crystal & space group & case & theory & remark & result \\
\hline
hydroxylated m-HfO$_2$(001) (7.6 bridging OH nm⁻²) after exchange of 1.9 OH nm⁻² for Br & - & lateral cell area of 1.05 nm² & r²SCAN+rVV10 & - & change in vacuum level on surface modification, aligned to the potential in the slab interior 0.51 eV \\
a-TiO$_2$ slab with 4.1 surface OH per nm² & - & tricarbonyl(trimethylenemethane)ruthenium adsorbed on a full inhibitor layer of butylphosphonic acid (bound by BuPO3H2 + OH* → PC4H10O3* + H2O; 3.4 per nm²), lateral cell area 1.46 nm², under 10 Pa of gas & transition-state theory on rev-vdW-DF2//r²SCAN+rVV10 & not checked against measurements; one patch of a glass that a learned potential made; with estimated vibrations & log10 of the equilibrium fractional coverage by the intact molecule at 250 °C, ignoring reactions -8.2 \\
a Si dangling bond (backed by two Ge and one Si) near the interface of HfO2/SiO2 on Si0.75Ge0.25(001) strained to Si & - & 0.6 Å into the Si0.75Ge0.25 from interface 4, the lower (001) face of Si0.75Ge0.25 against SiO2, total charge 0, reaction: Si• + HF → Si-F + H & r²SCAN & one path at one site in one model; a route with other bond changes is lower; the released atom ends up bonded, not free; not checked against measurements & transition-state energy, E$_{TS}$, with the bare neutral dangling bond and HF in the gas phase as the energy zero 1.38 eV \\
Pd2Be & I4/mmm & - & r²SCAN & not checked against measurements & total Fermi surface area, summed over both spins 33.6 Å⁻²; mean Fermi velocity v$_F$ 9.49 ×10⁵ m/s; Fermi-level DOS per atom 0.294 states/(eV atom) \\
fcc Ir Σ7 (321)[-111] symmetrical tilt boundary containing Cl & - & areal solute density 1/0.83 nm⁻² & r²SCAN & not checked against measurements & FS segregation energy with the solute staying at the site exposed by cleavage, substitutional site in bulk Ir as zero (negative = bound) -5.98 eV \\
one N atom replacing one O atom in a-InGaZnO$_4$ cooled at a rate of 270 K ps⁻¹ & - & O site originally coordinated by two Ga at 1.90 and 2.04 Å and two In at 2.12 and 2.30 Å & HISS & a learned potential made the glass; not checked against measurements, and a related check on crystals missed; a single hole may be bound too weakly; one site in one model & effective U parameter (correlation energy) -0.52 eV \\
AlCl3 adsorbed on bare Al(111) & - & coverage 0.91 per nm², intact & rev-vdW-DF2 & the same calculation in r2SCAN+rVV10 missed its lab check; counts from the monomer, though the vapour can be largely dimers & adsorption energy, negative when adsorption is favourable -1.30 eV \\
amorphous In-Ga-Zn oxide (In:Ga:Zn = 4:2:3) & - & Zn atom (bonded to 4 O; 2.37 Å from the defect) at interstitial H (charge +1; as a hydroxyl; nearest metals Zn at 2.4 Å, In at 2.4 Å, In at 2.7 Å, In at 2.8 Å and In at 3.0 Å) & r²SCAN & such values missed their lab check; a learned potential made the glass & C_Q(⁶⁷Zn) 28.3 MHz; asymmetry parameter η of the electric field gradient tensor 0.83 \\
C2 adsorbate on Al-terminated γ-TiAl (110) & - & - & RPBE//rev-vdW-DF2 & the same calculation in rev-vdW-DF2 missed its lab check & ΔE$_f$ [CH$_4$(g)/H$_2$(g) reference] 3.59 eV \\
Ba$_2$MgIr$_4$Ge$_4$ & Cmcm, no. 63 & r2SCAN-optimized geometry with lattice parameters b < a < c & HSE & - & ballistic-limit conductance per cross-sectional area, current crossing the (111) plane 0.190 ×10¹⁵ S/m² \\
single K atom on freestanding 1T-HfS$_2$ monolayer with two S vacancies at nearest sites on opposite faces & - & - & HSE06+rVV10 on r²SCAN+rVV10 geometries & the same calculation in r2SCAN+rVV10 missed its lab check & binding energy at the most stable site, relative to the free atom (positive = bound) 2.55 eV; saddle-point energy for passing through, measured from the free-atom limit 0.44 eV; energy at the most stable site relative to an adatom on the pristine sheet 0.12 eV; energy of the penetration transition state referenced to the adatom on the pristine sheet 3.10 eV \\
formation of Si(OH)$_3$(CH$_2$CH$_2$CH$_3$) and SiH$_3$(OH) from Si(OH)$_2$(OSiH$_3$)(CH$_2$CH$_2$CH$_3$) and H$_2$O in aqueous solution & - & 1 M undissociated species in pure water, implicit solvent only & ωB97M-V/SMD//B3LYP-D4 & checked against only a few measurements & ΔG at 25 °C 6.8 kJ/mol; electronic reaction energy 20.9 kJ/mol \\
gaseous BiPh & - & name: phenylbismuth & binary-encounter-Bethe (BEB) theory on Hartree-Fock orbitals with an ωB97M-V threshold & not checked against measurements & electron-impact total ionization cross section (TICS) at 8 eV 0.160 Å²; electron-impact total ionization cross section (TICS) at 10 eV 0.972 Å²; electron-impact total ionization cross section (TICS) at 12 eV 2.54 Å²; electron-impact total ionization cross section (TICS) at 15 eV 4.76 Å²; electron-impact total ionization cross section (TICS) at 20 eV 8.36 Å²; electron-impact total ionization cross section (TICS) at 30 eV 13.3 Å² \\
F-terminated m-HfO$_2$(-111) (18.3 F nm⁻²) & - & reaction Hf(acac)3* + F* + Sn(acac)2(g) → Hf(acac)4* + SnF(acac)(g) at a top Hf atom (originally bonded to already come out onto the surface, 6.3 Å from its site, and has 6 F), rebuilt surface geometry, in-plane cell area 1.31 nm² & RPBE//r²SCAN+rVV10 & not checked against measurements; a state may be metastable; crowded by its periodic images; the surface has many rebuilt forms, and lower ones may exist; the surface is metastable, as it has a lower form & ligand-uptake reaction energy 1.65 eV \\
clean NiAl(110) slab & - & C atom (bonded to 3 H and C; one of 2 alike) of intact adsorbed AlMe2(OiPr), surface concentration Γ = 1.08 nm⁻² & r²SCAN ΔSCF on r²SCAN+rVV10 geometries & its lab check passed, but had no case like this & E$_B$(C 1s) (E$_F$ = 0, calibrated to one experimental line) 284.55 eV \\
surface step MoO$_2$Br$_2$* + Si* ⟶ MoO$_2$Br* + SiBr* on tetragonal MoSi$_2$(112) terminated by Si & - & - & optB88-vdW//rev-vdW-DF2 & the same calculation in rev-vdW-DF2 missed its lab check & reaction barrier referenced to the separately adsorbed reactants 0.90 eV \\
In$_2$O$_3$ (cubic, Ia-3) with a substitutional Hf content of 9.5×10²⁰/cm³ (3.12% of In lattice sites) & - & dopants: neutral and periodic, site neighbors: 6 O, lattice: undoped r2SCAN, site symmetry: 2, SOC: off & TASK on r²SCAN geometries & the same calculation in HSE06 missed its lab check; another form is close in energy, and other methods may prefer it & computed ΔE$_g$ (undoped host, same electron density, jellium background) -0.053 eV; shift of the absorption edge to higher energy in the dopant-free host with the same number of extra electrons in jellium 1.084 eV; conductivity effective mass of the undoped host with an equal electron concentration in jellium 0.395 m0; Drude plasma frequency of the pristine host with the same electron concentration and a uniform compensating background 1.83 eV \\
wurtzite-type AlN with lithium substituted on 4.17% and titanium on 8.33% of the cation sites & - & fully relaxed Al$_{42}$Ti$_4$Li$_2$N$_{48}$ supercell, one special quasi-random structure & r²SCAN & not checked against measurements & a-axis lattice constant 3.132 Å; c-axis length 4.983 Å \\
gaseous VOF3 & - & name: trifluorooxovanadium & PBE0-D3(BJ)//ωB97X-D3(BJ) & not checked against measurements & vertical IE 13.77 eV; adiabatic IP 12.87 eV; vertical EA 1.90 eV; adiabatic electron affinity 2.74 eV; negative-ion vertical detachment energy 3.54 eV \\
silicon-doped InP (F-43m) with a dopant concentration of 6.1×10²⁰ atoms/cm³ (3.12% of the indium replaced) & - & ordered doping with neutral centers, lattice parameters constrained to undoped r2SCAN+rVV10 values, excluding spin-orbit coupling & r²SCAN & not checked against measurements & impurity scattering potential for electrons (rms matrix element times cell volume) at q = 0.93 Å⁻¹ and 0.90 eV from the conduction band edge 200 eV Å³ \\
intact O$_2$ molecule in the interstitial space of amorphous In–Ga–Zn oxide (In/Ga/Zn = 1/3/6) & - & next to a void, where at charge 0 it settles as triplet-state O$_2$, both O atoms lacking metal bonds, Fermi level at the bottom of the conduction band, O$_2$ gas as the reference state & HSE06 (relaxed in HSE06) & a learned potential made the glass; not checked against measurements, and a related check on crystals missed; without dispersion; one site in one model & defect formation energy, q = 0 0.56 eV; defect formation energy, q = -1 0.12 eV; defect formation energy, q = -2 -0.46 eV \\
amorphous 1:2:1 indium-gallium-zinc oxide & - & O atom (neighbours Ga at 1.83 Å (which has 5 O), In at 2.08 Å (5 O), In at 2.35 Å (5 O); 3.04 Å from the defect) at an O vacancy (charge +1; the missing O was bonded to 1 In and 2 Ga; nearest metals In at 1.7 Å, Ga at 2.0 Å, Ga at 2.0 Å, Ga at 3.6 Å and Ga at 3.8 Å) & LAK on r²SCAN geometries & not checked against measurements; a learned potential made the glass; this form is never the stable one in HSE06 & isotropic ¹⁷O hyperfine constant a$_{iso}$ -65.8 MHz; ¹⁷O hyperfine tensor eigenvalue closest to zero -57.6 MHz; ¹⁷O hyperfine principal value (intermediate in magnitude) -57.9 MHz; principal ¹⁷O hyperfine coupling constant of largest magnitude -81.8 MHz \\
CHCHCHCCCHO/Rh(211) & - & - & r²SCAN+rVV10//rev-vdW-DF2 & the same calculation in rev-vdW-DF2 missed its lab check; the slab's lower magnetic state isn't used & formation energy relative to CH$_4$(g), H$_2$O(g) and H$_2$(g) 6.50 eV \\
4H-SiC & - & interstitial oxygen, 4H polytype, charge -2, atom: Si with 1 O at 1.77 Å and 4 C at 1.95 to 1.98 Å, 1.8 Å from the defect & r²SCAN ΔSCF & such values missed their lab check; the frozen core may make Si's shifts 10 to 20% too large & Si 2p core-level shift relative to the same site in the perfect crystal -0.81 eV; Si 2p core-level binding energy shift relative to the average over Si sites in the perfect crystal -0.79 eV; Si 2p BE shift due to initial-state effects, relative to the same lattice site in the pristine bulk -0.75 eV; final-state contribution to the Si 2p core-level shift relative to the same site in the perfect crystal -0.06 eV \\